First-principles data

formula; space group; method; remark; highest Γ-point phonon frequency [cm⁻¹]
ZnCdS2; P3m1; DFT-PBEsol; without LO-TO splitting; 325
BiSb3Zr4O14; R-3m; MACE-MPA-0+D3(BJ) (machine-learned potential); without LO-TO splitting; 741